Calculated properties

| compound | symmetry | case | method | remark | result |
|---|---|---|---|---|---|
| the gas-phase dissociative ionization e⁻ + TeEtCl → TeEt + Cl⁺ + 2 e⁻ | - | - | B2GP-PLYP-D3(BJ)//ωB97X-D3(BJ) | not checked against measurements | thermochemical threshold energy at 0 K 15.49 eV |
| β-Si3N4(0001) with 6.0 OH and 6.0 NH per nm² | - | recoil ejection of Si(OH) from the surface, kick along the outward normal to the group Si(OH) as a whole, which has 3 Si-N bonds to the surface and whose Si lies 1.31 Å below the highest atom, 1.50 nm² cell at 0 K | DFT (r2SCAN) | - | mean length of its Si-N bonds to the surface (before the kick) 1.73 Å; Si-O bond length within the group (before the kick) 1.63 Å; O-H bond length within the group (before the kick) 0.97 Å; total Bader charge of the group (before the kick) 2.29 e; Bader charge of the kicked Si (before the kick) 3.11 e; mean Bader charge of the N bonded to it (before the kick) -2.20 e |
| MoHCp adsorbed on Si-terminated hexagonal MoSi2(10-11) | - | - | optB88-vdW//rev-vdW-DF2 | the same calculation in rev-vdW-DF2 missed its lab check | formation energy (against Mo(s), CH4(g) and H2(g)) 3.86 eV |
| cubic AlIr | #221 | unsupported (110) film with a thickness of 0.64 nm, made, 3 atomic planes, ordered array of 7.9 N adatoms per nm² on the upper surface, at 300 K, current flow in the [1-10] direction | DFT (r2SCAN) | not checked against measurements; the adsorbed layer is unstable against desorbing as molecules | ballistic conductance per width 5.61 G₀/nm; ballistic conductance per cross-sectional area 0.685 ×10¹⁵ S/m²; ratio to the bulk's ballistic conductance per area 2.24; ratio to the bulk's conductivity (at the same constant relaxation time) 1.27; ratio to the clean film's ballistic conductance (along the same crystal direction) 0.809 |
| aqueous cleavage of the Si-O bond of Si(OH)3-OH by HF2⁻ with NH4⁺ | - | extra explicit H2O: 3, etchant: 1 mol/L, preassociated, mechanism: associative | DLPNO-CCSD(T)/CBS//B3LYP-D4 plus ωB97M-V/SMD solvation | this method missed its lab check | Gibbs energy of the reactant complex relative to the separated reactants (25 °C) 15.5 kJ/mol; Gibbs energy of the first transition state relative to the separated reactants (Si-F forms and H transfer, 25 °C) 55.9 kJ/mol; Gibbs energy of the first intermediate relative to the separated reactants (adduct, 25 °C) 40.8 kJ/mol; Gibbs energy of the second intermediate relative to the separated reactants (adduct, 25 °C) 29.3 kJ/mol; Gibbs energy of the third transition state relative to the separated reactants (Si-O breaks, 25 °C) 29.2 kJ/mol; Gibbs energy of the product complex relative to the separated reactants (25 °C) 0.8 kJ/mol |
| elementary step CH4* → CH3* + H* on CH-covered Ir(111) with 7.8 preadsorbed CH per nm² | - | surface cell area 1.03 nm² | harmonic transition-state theory on r2SCAN+rVV10//rev-vdW-DF2 | the same calculation in rev-vdW-DF2 missed its lab check on clean surfaces' barriers | log10 of the forward rate constant in s⁻¹ (200 °C) 0.9; log10 of the forward rate constant in s⁻¹ (300 °C) 2.4; log10 of the forward rate constant in s⁻¹ (400 °C) 3.5; log10 of the backward rate constant in s⁻¹ (300 °C, per site at unit coverages) 6.2; log10 of the reaction probability per collision from the gas (300 °C, if the layer doesn't block it) -8.6 |
| a-InGaZnO4 model prepared by cooling at 270 K/ps | - | O atom (bonded to 2 In, 1 Ga and 1 Zn; to 2 In and 1 Ga without the defect; 3.02 Å from the defect) at an O vacancy holding one H (charge -1; as H on metal; the missing O was bonded to 2 In and 1 Ga; nearest metals Zn at 1.5 Å, In at 1.9 Å, Zn at 2.1 Å, Zn at 2.6 Å and Ga at 3.0 Å) | LAK on r2SCAN geometries | such values missed their lab check; a learned potential made the glass; metals trap two of the electrons, and in HSE06 such forms are almost never as stable as charge +1; includes a lasting rearrangement of the glass | quadrupole coupling C_Q of ¹⁷O -1.59 MHz |
| interstitial O at the metastable form of the coincidence interface of IrAl(110) with O-terminated α-quartz SiO2(0001) | - | interfacial solute density of one atom per 1.27 nm², 10:6 surface cells in coincidence at 0°, SiO2 side strained by 1.4% and -0.6% | RPBE | not checked against measurements; an idealized interface, with no sites tried inside the SiO2; the partner has distorted; the clean interface may be only metastable | segregation energy from an interstitial site in bulk IrAl (negative if bound) (most stable site) -3.48 eV |
| gaseous Ru(thd)2(CO)2 | - | thd: 2,2,6,6-tetramethyl-3,5-heptanedionato | PBE0-D3(BJ) | - | shortest Ru-O distance (centre to ligand) 2.039 Å; longest Ru-O distance (centre to ligand) 2.049 Å; Ru-C distance (centre to ligand) 1.862 Å; intrinsic atomic orbital charge on the central Ru 0.93 e; Bader charge on the central Ru 1.41 e |
| pair of neutral Ne and Si atoms in vacuum | - | most stable electronic state found, E = 0 for the dissociated atoms | scalar-relativistic MP2 | not checked against measurements | interaction energy (2.4 Å apart) 0.167 eV; interaction energy (2.6 Å apart) 0.070 eV; interaction energy (2.8 Å apart) 0.023 eV |
| fluorine interstitial (F_i) in amorphous In-Zn oxide with In:Zn = 1:5 | - | fluoride site in the -1 state, F–cation distances 1.94 Å (Zn) and 2.31 Å (In), EF at the CB edge, ref. ½F2 | HSE06 (relaxed in HSE06) | a learned potential made the glass; not checked against measurements; one site in one model | formation energy (charge -1) -3.35 eV |
| Zn on Ga's site in free-standing monolayer GaSe | - | - | hybrid DFT (HSE06) | such sites, shapes and spins missed their lab check | net spin moment (charge -1) 0.0 μB; distance from the Zn atom to its nearest neighbour, Ga (charge -1) 2.44 Å; Bader charge of the Zn atom (charge -1) 0.60 e |